G0W0 from r2SCAN run on rock-salt KCl (space group Fm-3m, no. 225) finished: calculated E_g^G₀W₀ = 8.60 eV [experiment: band gap = 8.5 eV (NaCl type)]
G0W0 from r2SCAN run on wurtzite LiBr finished: calculated E_g^G₀W₀ = 8.02 eV [experiment: LiBr (rock salt, Fm-3m): band gap = 7.6 eV (mostly low-temperature values)]
G0W0 from r2SCAN run on orthorhombic Tl2Li2GeTe4 (space group Ibam, no. 72) finished: calculated E_g^G₀W₀ = 1.22 eV
G0W0 from r2SCAN run on In2SeS (space group P3m1) finished: calculated E_g^G₀W₀ = 1.39 eV